* HoTlSe2 [R-3m]: DFT-r2SCAN volume 29 Å³/atom
* tetragonal CuBGeS$_{4}$ [I$\bar{4}$]: DFT-PBEsol (remark: without LO-TO splitting) highest zone-center phonon frequency 658 cm-1
* rock-salt LuBi, ε_[001] = -0.5%, uniaxial: rev-vdW-DF2 (remark: doubtful: the pseudopotential, basis or grid may have caused an error; without LO-TO splitting) highest zone-center phonon frequency 126 cm-1
* trigonal Mo$_{3}$Co$_{2}$NiSi$_{3}$ [P3m1], ε_[1$\bar{1}$00] = +2%, uniaxial: PET-OMat-S (machine-learned potential) energy relative to the unstrained cell 1.373 meV/atom, uniaxial stress, positive in tension 1.556 GPa
* rhombohedral Sn$_{3}$AsO$_{4}$F$_{3}$ [R3]: DSH calculated smallest direct gap 5.946 eV
* orthorhombic ordered Ta$_{0.5}$Nb$_{0.5}$RuCu$_{2}$ [Pmm2], uniaxial [001] strain of +2%, laterally clamped: DFT-r2SCAN mean distance to the nearest neighbour 2.607 Å, shortest distance from Ta to its first shell of neighbours 2.541 Å, longest distance from Ta to its first shell of neighbours 2.765 Å
* C12H4I4O2S4 [P-1]: r2SCAN+D3(BJ)-ATM formation energy 0.0 eV/atom
* cubic CrMn$_{2}$ [Fd$\bar{3}$m]: DFT-PBEsol density of states within about 0.2 eV of the Fermi level 1.430 states/eV per atom
* Sn3HfS3Se5 [P3m1], +1% biaxial strain in the (0001) plane: r2SCAN+rVV10 volume 25 Å³/atom
* ZrVS3Se [Pm]: rVV10 (remark: without LO-TO splitting) highest zone-center phonon frequency 331 cm-1
* monoclinic K$_{4}$Au$_{4}$SnPb [C2]: DFT-r2SCAN volume 30 Å³/atom
* tetragonal Li$_{3}$VO$_{4}$ [I$\bar{4}$2m]: DFT-PBEsol lattice constant a 4.419 Å, lattice constant c 8.618 Å, density 2.679 g/cm³, mean distance to the nearest neighbour 1.811 Å